First-principles data

DFT-r2SCAN gives the (0001) surface plane of Tl2Te (dithallium telluride) [P6_3/mmc] an ionization potential of 3.6 eV.

r²SCAN+rVV10 predicts that Mg2ZnO3 [Cmc2_1] has a formation energy from the elements of -2.5 eV/atom.

r²SCAN+U predicts that Lu2WO6 [P2/c] has a formation energy from the elements of -3.3 eV/atom.

Measurements on Zr3Al2 (P42/mnm) find a density of 5.34 g/cm³ (X-ray density). DFT-r2SCAN gives Zr3Al2 [P42/mnm] a density of 5.31 g/cm^3, an energy above the convex hull of competing phases of 37 meV per atom, an energy of cohesion of 5.29 eV/atom and a DOS(E_F) of 0.96 per eV per atom.

DFT-r2SCAN gives the (101) surface plane of GdTi4C2O4 [P2/c] a surface energy of 1.3 J/m2.

Experiment gives Sc2S3 (Fddd) a cohesive energy of 5.71 eV per atom (heats of formation). Experiment gives Sc2S3 (Sc2S3 type, orthorhombic, Fddd) a density of 2.89 g/cm³ (298 K). r²SCAN+rVV10 gives Sc2S3 [Cm] a density of 2.94 g/cm^3, an energy above the convex hull of competing phases of 45 meV per atom and an energy of cohesion of 5.70 eV/atom.

revTPSS predicts that IrPt [P4/nmm] has an average volume per atom of 15 Å³ per atom.

DFT-r2SCAN predicts that the (20-25) surface plane of WB2 (tungsten diboride) [R-3m] has a surface energy of 3.5 J/m2.